Task: estimate the DFT (PBEsol) result for tetragonal ScIrRh2 (space group P4/mmm).
Answer: E_f -0.59 eV per atom

Q: What does HSE06 hybrid DFT give for cubic Ca6HfS8 (space group Fm-3m) (-1.5% strain applied along the [111] axis)?
A: The computed smallest direct gap is 3.221 eV, the harmonic mean of the directional hole effective masses is 0.669 m_e, the strain-induced change in total energy is 1.475 meV/atom and the uniaxial stress (tension positive) is -1.202 GPa.

Task: estimate the r2SCAN meta-GGA result for triclinic ordered Hf0.5Ti0.5MoO5 (space group P-1).
Answer: crystallographic density Dx 4.493 g/cm3, average nearest-neighbour interatomic distance 1.794 Å, a-axis lattice constant 5.604 Å, length of lattice vector b 5.769 Å, length of lattice vector c 7.531 Å and Ti-site bond length averaged over the 6 nearest neighbours 1.971 Å

Q: What does r2SCAN meta-GGA give for tetragonal ordered Zn0.5Cd0.5S0.25Se0.75 (space group P-421m)?
A: The strong-absorption onset (α = 10 μm⁻¹) is 3.044 eV, the R at 589 nm is 21.01 %, the index of refraction at 589 nm is 2.652, the optical extinction coefficient at a wavelength of 589 nm is 0.303, the index of refraction at 193 nm is 2.031 and the optical extinction coefficient at a wavelength of 193 nm is 2.136.

Q: What does DFT (PBEsol) give for trigonal Sr3Al3Si2NbO14 (space group P321)?
A: The lowest q = 0 optical phonon frequency ν_opt (minus sign if imaginary) is 78.12 1/cm, the mean clamped-ion dielectric constant is 3.347, the long-wavelength refractive index n∞ averaged over polarisation directions is 1.829 and the birefringence Δn (ne − no) is 0.051.

Q: What does DFT-LDA give for trigonal CdGeIn2O5 (space group P3m1) (remark: doubtful: it includes the strain energy of another functional's geometry)?
A: The E_f is -1.40 eV per atom.

Task: estimate the r2SCAN meta-GGA result for ZnInGeAs3 (space group Cm) (-3% biaxial strain in the (001) plane).
Answer: volume per atom 23.6 Å³/atom

Q: What does HSE06 hybrid DFT give for tetragonal Pb4ZnS5 (space group I4)?
A: The E_f is -0.54 eV per atom.

Task: estimate the EAM (force field) result for tetragonal Pt3Mg (space group I4/mmm).
Answer: lowest q = 0 optical phonon frequency ν_opt (minus sign if imaginary) 100.4 1/cm

Task: estimate the r2SCAN meta-GGA result for Ca2CuGe2 (space group C2/m) (-1% uniaxial strain along [100]).
Answer: longest Ge–neighbour distance in the first coordination sphere 3.240 Å and mean strain normal to the load axis 0.209 %

Task: estimate the DFT-LDA result for trigonal CaCd2AsSb (space group P3m1) (in the unit cell of CaMg2AsSb) (remark: doubtful: the gap is so narrow that the bands may be crossed or inverted).
Answer: computed smallest direct gap 0.029 eV

Task: estimate the MVS result for monoclinic HfTa4C3N (space group Cm) (-0.5% strain applied along the [100] axis).
Answer: D(E) averaged from about 0.2 eV below to about 0.2 eV above EF 0.402 states/eV per atom

Q: What does DFT-LDA give for 3R graphite (C) (+0.75% strain applied along the [11-20] axis)?
A: The strain-induced change in total energy is 1.085 meV/atom and the uniaxial stress (tension positive) is 8.005 GPa.

Task: estimate the PET-OMAD-S (machine-learned potential) result for Na2Hg2AsP (space group P-4m2).
Answer: volume per atom 22.3 Å³/atom

Task: estimate the AM05 result for tetragonal La2FeIn (space group P4/mmm).
Answer: D(E) averaged from about 0.2 eV below to about 0.2 eV above EF 1.212 states/eV per atom, Fermi velocity averaged over the Fermi surface 2.848 10⁵ m/s, spin polarisation in the vicinity of the Fermi level -41.62 % and maximum site-projected spin moment 1.540 μB

Q: What does MS1 give for FeAlPb (space group I4mm)?
A: The volume per atom is 18.3 Å³/atom.

Task: estimate the r2SCAN meta-GGA result for hexagonal Ti2Sb (space group P63/mmc).
Answer: D(E) averaged from about 0.2 eV below to about 0.2 eV above EF 1.194 states/eV per atom

Task: estimate the HSE06 hybrid DFT result for orthorhombic Ni3Rh3Al2 (space group Pmmm) (in the unit cell of Pt3Rh3Al2).
Answer: magnetic moment per atom 0.39 μ_B/atom

Q: What does DFT (PBEsol) give for orthorhombic Hf4Fe3Rh (space group Pmmm)?
A: The a-axis lattice constant is 3.138 Å, the length of lattice vector b is 4.437 Å, the length of lattice vector c is 8.810 Å, the crystallographic density Dx is 13.33 g/cm3 and the average nearest-neighbour interatomic distance is 2.681 Å.

Q: What does HSE06 hybrid DFT give for rhombohedral MgCd6Te7 (space group R3m) (in the unit cell of MgZn6Te7)?
A: The computed smallest direct gap is 2.290 eV.

Task: estimate the SevenNet-0+D3(BJ) (machine-learned potential) result for monoclinic C26H16Se2 (space group P2/c) (remark: doubtful: it relaxed to a cell whose proportions differ from the given one's by over 8%; without LO-TO splitting).
Answer: highest Γ-point phonon frequency 3216 1/cm

In the lab, Cs3AsO4 (phase not stated) shows a formation enthalpy of -1668.5 kJ/mol (298.15 K).
Task: estimate the HSE06 hybrid DFT result for orthorhombic Cs3AsO4 (space group Imm2).
Answer: E_f -1.71 eV per atom

Q: What does MACE-MPA-0 (machine-learned potential) give for rhombohedral ScHfP2 (space group R-3m)?
A: The C44 is 105.1 GPa, the ν (Hill average) is 0.206, the polycrystalline P-wave velocity is 5.807 km/s, the speed of sound (shear waves, polycrystal) is 3.534 km/s and the Debye temperature derived from elastic moduli is 443.8 K.

Q: What does DFT (PBEsol) give for orthorhombic WTi2IrO8 (space group Cmm2) (P = 15 GPa)?
A: The D(E) averaged from about 0.4 eV below to about 0.4 eV above EF is 0.183 states/eV per atom.